DFT results

formula	space group	system	method	remark	result
La3Pd4Zn4	Immm	(001) surface, ending in La over 2 Zn and, on the other side, ending in LaPd2 over La	r2SCAN meta-GGA	-	average surface energy 1.08 J/m²; mean tensile surface stress averaged over in-plane directions 0.7 N/m
ordered Mg0.75Hg0.25Te	P-43m	v_Hg, at the allowed chemical potentials that minimize its formation energy	r²SCAN+rVV10 with HSE06 band edges	-	formation energy (E_F = E_g/2) 1.77 eV
CaCuAs	P63/mmc	(10-12) surface, ending in CuAs over 2 Ca, from the bulk band edges	r2SCAN meta-GGA	-	E_vac − E_VBM 3.10 eV
Tl3BS3	P21/m	Tl_i	r²SCAN with HSE06 band edges	From another starting structure this defect rearranged the whole cell, so a lower form exists, its energies are upper limits, and its levels may be wrong	unpaired electron number in the q = +1 state 0.00; unpaired electron number in the q = 0 state 1
barium calcium chromium fluoride BaCaCrF7	P2/c	(111) slab, outermost layer F (out of 3 F), subsurface 4 F, 2 F (out of 3 F) and CrF	r²SCAN+U	-	Cr magnetic moment (topmost sites, within atomic spheres) 2.29 μ_B
In2Ge2O7(110) surface	Fd-3m	outermost layer a half layer of O, subsurface a half layer of InGe, a half layer of O and InGeO3	r2SCAN meta-GGA	-	filled surface-state position with respect to the VB maximum 0.33 eV; directionally averaged tensile surface stress 3.4 N/m
praseodymium uranium selenide Pr2USe5	Pnma	(110) slab, outermost layer Se, subsurface Se, Se, Se and 2 Pr	r²SCAN+rVV10	4f levels left out	calculated surface band gap 0.32 eV
Sr3AlHO4(100) surface	I4/mcm	outermost layer Sr, subsurface 2 O, from the bulk band edges	r2SCAN meta-GGA	The ionisation energy lies outside the usual range, so it may be wrong; The electron affinity lies outside the usual range, so it may be wrong	electron affinity -3.70 eV
6H-ZnS	-	v_Zn, 2b site (1/3, 2/3, 0.83)	r²SCAN with HSE06 band edges	further charges may be stable	charge-state transition level (-/2-) referenced to the VBM 1.21 eV; charge-state transition level (-/2-) under the CBM 2.18 eV
scandium gallium oxide Sc3GaO6	R-3	Ni_Sc	r²SCAN with HSE06 band edges	-	emission FWHM at 300 K for electron capture in charge state 0 0.69 eV
bismuth gold chloride BiAuCl6	P-1	(101) slab, outermost layer Cl (out of 4 Cl), subsurface Cl, Cl, 3 Cl (out of 4 Cl) and Cl, from the bulk band edges	r²SCAN+rVV10	-	electron affinity 6.47 eV
Ca2MnIr3 intermetallic	R-3m	(0001) slab, outermost layer a half layer of Mn, subsurface Ca	r2SCAN meta-GGA	-	vacuum work function 2.70 eV